First-principles data

Task: estimate the r²SCAN+rVV10 result for a neutral Al-on-In antisite (10-fold site) in In5Al (Fmmm) (24-atom cell).
Answer: electronic density of states near the Fermi level (within about 0.4 eV) 0.423 states/eV per atom

Q: What does TM give for a tungsten atom occupying a scandium lattice site (W_{Sc}) in Heusler ScPd2Sn (1 in 8)?
A: The electronic density of states near the Fermi level (within about 0.4 eV) is 0.453 states/eV per atom.

Q: What does PBEsol give for AgAl6 (C2/m)?
A: The electronic density of states near the Fermi level (within about 0.4 eV) is 0.370 states/eV per atom.

Q: What does LDA give for a neutral aluminum monovacancy (V_{Al}) (12-fold site) in Ag4 Al8 Y1 (C2/m, monoclinic) (26-atom cell)?
A: The electronic density of states near the Fermi level (within about 0.4 eV) is 0.290 states/eV per atom.